Task: estimate the r2SCAN result for PuIn₃ in Pm3̄m.
Answer: calculated energy gap including spin-orbit interaction 0.00 eV

Q: What does r2SCAN give for TiTaNb14 in Cmmm?
A: The calculated energy gap including spin-orbit interaction is 0.00 eV.

Q: What does r2SCAN give for TiIr₂ in Cmmm?
A: The calculated energy gap including spin-orbit interaction is 0.00 eV.

Q: What does HSE06 give for Hg₂InSe in C2/m?
A: The calculated energy gap including spin-orbit interaction is 0.00 eV.

Task: estimate the r2SCAN result for Ba₃Mg₇Au₄ in C2/m.
Answer: calculated energy gap including spin-orbit interaction 0.00 eV

Task: estimate the r2SCAN result for CaPt₂Si₂ in P4/nmm.
Answer: calculated energy gap including spin-orbit interaction 0.00 eV

Q: What does r2SCAN+rVV10 give for Sr₆PtBi₂ in P6̄2m?
A: The calculated energy gap including spin-orbit interaction is 0.00 eV.

Q: What does r2SCAN give for Mn₂Pt₅Cu in I4/mmm?
A: The calculated energy gap including spin-orbit interaction is 0.00 eV.

Task: estimate the r2SCAN result for Pd₇InBi₂P₂ in I4/mmm.
Answer: calculated energy gap including spin-orbit interaction 0.00 eV

Task: estimate the r2SCAN result for CaPt₆CuB₂ in P6/mmm.
Answer: calculated energy gap including spin-orbit interaction 0.00 eV

Task: estimate the r2SCAN result for BaMg₄Sn₂ in P4₂/mnm.
Answer: calculated energy gap including spin-orbit interaction 0.00 eV

Q: What does HSE06 give for AuSe in C2/c?
A: The calculated energy gap including spin-orbit interaction is 0.00 eV.
Experimentally, AuSe (β, C2/m) has a band gap of 0.7 eV (bulk).